Calculated properties

crystal  space group  case  functional  mean outward shift of the defect site's first shell of neighbours [Å]  largest shift of a host atom [Å]
hexagonal Hf2N6NbTa3  P-6m2, #187  neutral Nb antisite on the Hf site (NbHf), 48-atom cell  PBEsol  -0.013  0.016
rhombohedral ordered Si1.5Ge1.5N4  R3, #146  neutral vacant N site (VN) (next to 3 Ge), 28-atom cell  PBEsol  -0.136  0.137